| Formula | Theory | Remark | E_f(V_Ta) [eV] | Self-interstitial formation energy E_f^SIA of Ta [eV] |
|---|---|---|---|---|
| Ta self-diffusion along the Σ9 (114)[1-10] symmetric tilt grain boundary in bcc Ta | r2SCAN | this method missed its lab check; may depend on the cell's width | 1.48 | 0.97 |